hydrogenated a-SiC containing 42 atom % H (Si40C44H60 supercell), reaction Si-Si + HCl → Si-Cl + H-Si of one molecule with one Si-Si bond, at one 2.4 Å bond picked for a low transition state, with the attacked Si bonded to 3 C and 1 Si, and the leaving Si to 3 C and 1 Si at angles of 96°, 101° and 118° to the bond, in the product by r²SCAN+rVV10 (remark: the glass is a bond-switching model; other bonds change too) -> Si(attacked)–Si(leaving) distance 3.07 Å, interatomic distance from the attacked Si center to the Cl of the reacting molecule 2.46 Å, Cl(molecule)–H(transferred) distance 2.46 Å, distance between the leaving Si and the transferred H 1.55 Å
silicon-rich a-SiN:H ([H] = 13 at.%, cell composition Si52N56H16), reaction Si-Si + H2O → Si-OH + H-Si of one molecule with one Si-Si bond, at one 2.5 Å bond picked as typical, with the attacked Si bonded to 3 N and 1 Si, and the leaving Si to 3 N and 1 Si at angles of 81°, 109° and 133° to the bond, in the product by r²SCAN+rVV10 (remark: the glass is a bond-switching model; the attacked bond doesn't fully break) -> Si(attacked)–Si(leaving) distance 2.93 Å, interatomic distance from the attacked Si center to the O of the reacting molecule 1.70 Å, O(molecule)–H(transferred) distance 2.14 Å, distance between the leaving Si and the transferred H 1.52 Å